HSE06-D3(BJ)//r2SCAN+rVV10 predicts that the reaction O-SiH2(NHtBu)* + OH → O-SiH(NHtBu)* + H2O (hydrogen abstraction by a radical; following O-H* + SiH2(NHtBu)2 → O-SiH2(NHtBu)* + tBuNH2; the grafted Si is bonded to one O of the surface) on α-cristobalite SiO2(101) with 4.9 single silanols per nm² (1.63 nm² cell) (remark: not checked against measurements; no saddle was found) has a largest energy rise from any state to any later state along the reaction coordinate, including product desorption of 0.16 eV.